DFT results

1. NiAl intermetallic (Pm-3m), off-center C_Ni paired with off-center O_Ni, CsCl structure, supercell of 108 sites, pair distance 2.73 Å vs 2.86 Å between their ideal sites, no common host neighbours, C with 1 Ni and 4 Al neighbours, O with 4 Al: DFT-r2SCAN (remark: not checked against measurements; the lone C has another site of nearly the same energy; may include binding to the vacancies beside the guests) binding energy (positive if they attract) 1.370 eV
2. single Ag atom on unsupported pristine trigonal-prismatic (1H) monolayer WSe2 at 4% equibiaxial tensile strain: r²SCAN+rVV10 (remark: this method missed its lab check) binding energy (at its deepest site, against the free atom, positive if bound) 0.75 eV, energy relative to the free atom (at the transition state for passing through) 1.59 eV, energy relative to bulk Ag (at its deepest site) 2.42 eV, energy relative to bulk Ag (at the transition state for passing through) 4.75 eV
3. Ru (P6_3/mmc), complex of an interstitial O atom and a substitutional P_Ru defect, 96-atom host supercell, defects separated by 1.67 Å, no host atom adjacent to both, 3 ruthenium atoms next to the oxygen: PBEsol on rescaled r²SCAN geometries (remark: not checked against measurements) binding energy (positive if they attract) 1.402 eV
4. nickel silicide NiSi (Pnma), defect pair of platinum and off-center oxygen, each replacing one nickel atom,, MnP-type, 96 sites, relaxed pair distance 2.98 Å, unrelaxed site spacing 3.85 Å, sharing 2 host nearest neighbours, 3 Si neighbours around O: DFT-r2SCAN (remark: not checked against measurements; may include binding to the vacancy beside O; the interaction reaches far, so further shells and periodic images may matter) binding energy (positive if they attract) 0.041 eV
5. Nb (Im-3m), Ti_Nb + O_i defect complex, 108 atoms in the defect-free supercell: PBEsol on rescaled r²SCAN geometries (remark: not checked against measurements) binding energy (of the most stable configuration found, positive if they attract) 0.541 eV
6. Ir (Fm-3m), Mn_Ir + H_i defect complex, 108 atoms in the defect-free supercell: PBEsol on rescaled r²SCAN geometries (remark: not checked against measurements) binding energy (of the most stable configuration found, positive if they attract) 0.162 eV
7. Co (Fm-3m), Ti-N pair (Ti on Co's site and interstitial N), 108-site supercell: DFT-r2SCAN (remark: not checked against measurements; r2SCAN overstates cobalt's moment) binding energy (of the most stable configuration found, positive if they attract) 0.823 eV
8. Mo (Im-3m), substitutional Si-Cl pair (both on Mo sites), separated by 3.01 Å, their lattice sites by 3.15 Å, 4 host atoms adjacent to both, 108-site supercell: PBEsol on rescaled r²SCAN geometries (remark: the same calculation in r2SCAN missed its lab check on indium's pairs in Cu and Ag; may not be converged with the k-mesh) binding energy (positive if they attract) -0.010 eV
9. Cu (Fm-3m), Co_Cu + C_i defect complex, 108 atoms in the defect-free supercell: RPBE on rescaled r²SCAN geometries (remark: not checked against measurements; the functionals find different magnetic states) binding energy (of the most stable configuration found, positive if they attract) 0.882 eV
10. one Mo atom on free-standing pristine monolayer 1T-PtS2: rev-vdW-DF2 on r²SCAN+rVV10 geometries (remark: the same calculation in r2SCAN+rVV10 missed its lab check; at its deepest site the atom has taken the place of one Pt, which it pushed off) binding energy (at its deepest site, against the free atom, positive if bound) 4.89 eV
11. Al (Fm-3m), defect pair of manganese and off-center fluorine, each replacing one aluminum atom,, separated by 3.51 Å, their lattice sites by 4.88 Å, 2 host atoms adjacent to both, 3 Al around F, 108-site supercell: PBEsol on rescaled r²SCAN geometries (remark: the same calculation in r2SCAN missed its lab check on indium's pairs in Cu and Ag; may include binding to the vacancy beside F; may not be converged with the k-mesh) binding energy (positive if they attract) 0.058 eV
12. isolated Ca atom on defective free-standing ML 1T-SnS2 (one V_S, upper S sublayer): r²SCAN+rVV10 (remark: this method missed its lab check; a lower state that displaces an atom of the sheet isn't counted) binding energy (at its deepest site, against the free atom, positive if bound) 4.83 eV, energy relative to bulk Ca (at its deepest site) -2.59 eV, energy relative to an adatom on the pristine sheet (at its deepest site) -0.72 eV
13. single Ga atom on free-standing monolayer 1H-MoSe2 with a single Mo vacancy: HSE06+rVV10 on r²SCAN+rVV10 geometries (remark: the same calculation in r2SCAN+rVV10 missed its lab check) binding energy (at its deepest site, against the free atom, positive if bound) 5.74 eV, energy relative to an adatom on the pristine sheet (at its deepest site) -4.39 eV
14. one Cr atom adsorbed on 2% biaxially tensile-strained free-standing pristine monolayer h-BN: rev-vdW-DF2 on r²SCAN+rVV10 geometries (remark: the same calculation in r2SCAN+rVV10 missed its lab check) binding energy (at its deepest site, against the free atom, positive if bound) 0.27 eV, energy relative to the free atom (at the transition state for passing through) 5.06 eV
15. one chromium atom on an unsupported, defect-free monolayer of 1T-PtS2: RPBE on r²SCAN+rVV10 geometries (remark: the same calculation in r2SCAN+rVV10 missed its lab check; at its deepest site the atom has taken the place of one Pt, which it pushed off) binding energy (at its deepest site, against the free atom, positive if bound) 2.49 eV
16. one Sr adatom on free-standing monolayer 1H-MoS2 with one Mo replaced by Re: rev-vdW-DF2 on r²SCAN+rVV10 geometries (remark: the same calculation in r2SCAN+rVV10 missed its lab check) binding energy (at its deepest site, against the free atom, positive if bound) 1.59 eV, energy relative to the free atom (at the transition state for passing through) 5.85 eV, energy relative to an adatom on the pristine sheet (at its deepest site) -0.29 eV, energy relative to an adatom on the pristine sheet (at the transition state for passing through) 7.15 eV
17. single Al atom on freestanding pristine monolayer 1H-MoTe2: RPBE on r²SCAN+rVV10 geometries (remark: the same calculation in r2SCAN+rVV10 missed its lab check; at its deepest site the atom has taken the place of one Mo, which it pushed off) binding energy (at its deepest site, against the free atom, positive if bound) 1.15 eV
18. CuAl2 intermetallic (I4/mcm), Ru_Cu + O_i defect complex, θ structure, 96-site cell, d = 5.71 Å, no host atom neighbouring both, O with 4 Al neighbours: PBEsol on rescaled r²SCAN geometries (remark: not checked against measurements; may not be converged with the k-mesh) binding energy (positive if they attract) 0.007 eV
19. Sc single atom on free-standing 1L h-BN with a four-atom vacancy cluster (one N plus three neighbours) whose 6 rim atoms are substituted by O: RPBE on r²SCAN+rVV10 geometries (remark: the same calculation in r2SCAN+rVV10 missed its lab check) binding energy (at its deepest site, against the free atom, positive if bound) 0.94 eV, energy relative to the free atom (at the transition state for passing through) -0.57 eV, energy relative to an adatom on the pristine sheet (at its deepest site) -1.01 eV, energy relative to an adatom on the pristine sheet (at the transition state for passing through) -0.64 eV
20. one S atom on a suspended h-BN monolayer with a V_B whose 3 rim atoms are O-substituted: rev-vdW-DF2 on r²SCAN+rVV10 geometries (remark: barely checked against measurements) binding energy (at its deepest site, against the free atom, positive if bound) 1.01 eV, energy relative to an adatom on the pristine sheet (at its deepest site) -0.04 eV
21. one hafnium atom on an unsupported, defect-free monolayer of 1T-SnS2: HSE06+rVV10 on r²SCAN+rVV10 geometries (remark: the same calculation in r2SCAN+rVV10 missed its lab check; may not be converged; a lower state that displaces an atom of the sheet isn't counted) binding energy (at its deepest site, against the free atom, positive if bound) 6.35 eV
22. one H atom on free-standing graphene with a trivacancy: HSE06-D3(BJ) on r²SCAN+rVV10 geometries (remark: barely checked against measurements) binding energy (at its deepest site, against the free atom, positive if bound) 4.99 eV, energy relative to ½ H2 (at its deepest site) -2.73 eV, energy relative to an adatom on the pristine sheet (at its deepest site) -4.22 eV
23. lone Ca atom on free-standing graphene with a N–O alternately co-doped double vacancy (4 rim atoms substituted): RPBE on r²SCAN+rVV10 geometries (remark: the same calculation in r2SCAN+rVV10 missed its lab check) binding energy (at its deepest site, against the free atom, positive if bound) 3.08 eV, energy relative to the free atom (at the transition state for passing through) -1.75 eV, energy relative to an adatom on the pristine sheet (at its deepest site) -2.72 eV, energy relative to an adatom on the pristine sheet (at the transition state for passing through) -1.40 eV
24. single Re atom on free-standing monolayer 1H-MoTe2 with a single Mo vacancy: HSE06+rVV10 on r²SCAN+rVV10 geometries (remark: the same calculation in r2SCAN+rVV10 missed its lab check) binding energy (at its deepest site, against the free atom, positive if bound) 10.25 eV, energy relative to the free atom (at the transition state for passing through) -3.38 eV, energy relative to an adatom on the pristine sheet (at its deepest site) -8.99 eV, energy relative to an adatom on the pristine sheet (at the transition state for passing through) -2.12 eV